Simulation summary

crystal & system & theory & remark & energy change from the bare film (per O added as a peroxide, taking up O2, negative if favorable) [eV] \\
\hline
substrate-free HfO2 film 6 cation layers thick, cut parallel to the (100) plane of the antipolar Pbca crystal & indices referred to a 10.0 × 5.2 × 5.0 Å cell, 1 O adsorbed as peroxide per 26 Å² surface cell on each side & PBEsol on r2SCAN+rVV10 geometries & not checked against measurements; the bare film is only metastable & 0.088 \\